Computed values

* O vacancy in low-density a-InGaZnO4 (density 5.53 g/cm³), mean across sites: HSE06 (relaxed in HSE06) (remark: a learned potential made the glass; not checked against measurements) lowest single-hop barrier (charge +2, the vacancy moves) 0.69 eV